Calculated properties

Compound & System & Method & Remark & Stable charge state at the a-In$_2$O$_3$ VBM [e] & Stable charge state at the CBM of amorphous In$_2$O$_3$ [e] \\
\hline
an In vacancy with added 2 H near the interface of amorphous HfO2 on amorphous In2O3 & 0.8 Å into the amorphous In2O3 from interface 1 & r2SCAN & one site in one model; shallow levels aren't counted; includes a wider rearrangement of the stack & 4 & -1 \\